Calculated properties

[PBEsol] MgFr2F4(1 0 0) slab (I4/mmm), 8.4 Å film: surface energy per unit area = 0.29 J/m²
[r2SCAN] Co3Si (Cmcm): cell volume per atom = 10.5 Å³/atom
[PBEsol] SrTi3O7 (P21/m): hole effective mass (harmonic mean over directions) = 2.191 m_e, median photon energy of the optical transitions = 6.234 eV
[MACE-MPA-0 (machine-learned potential)] Al2BaTe4 (P4/nbm): formation energy per atom = -0.93 eV per atom